{"compound": "threefold-coordinated Si atom (Si_3≡Si•) near the interface of HfO₂/SiO₂ on Si(001)", "system": "0.6 Å into the Si from interface 4, the lower (001) face of Si against SiO2, total charge 0, reaction: Si• + HF → Si-F + H", "method": "r2SCAN", "remark": "one path at one site in one model; not checked against measurements", "reaction energy for infinitely separated reactants and products [eV]": 0.51}
{"compound": "Si₀.₅Ge₀.₅(001)/SiO₂ interface with Si₀.₅Ge₀.₅ pseudomorphically strained to Si", "system": "Si dangling bond (backed by two Si and one Ge, a centre of the Pb family) near the interface, 0.9 Å into the Si0.5Ge0.5 from interface 1, total charge 0, reaction: Si• + HCl → Si-Cl + H", "method": "LC-ωPBE", "remark": "one path at one site in one model; not checked against measurements", "reaction energy for infinitely separated reactants and products [eV]": 0.60}